low-density amorphous SiO$_2$ network, one CO2 molecule, bottleneck geometry for a single cell: centre to nearest atom of the empty glass 2.83 Å, ring composition 9 Si and 9 O, shortest guest–glass separation C···O 2.89 Å | r2SCAN on r2SCAN+rVV10 geometries (remark: not checked against measurements; the glass is a bond-switching model) | permeation activation energy E$_P$ (maximum along the most favorable pathway through the glass, measured from the free gas) 0.02 eV | E$_a$ for diffusion (highest transition state on the easiest route through the glass vs. the most stable site) 0.22 eV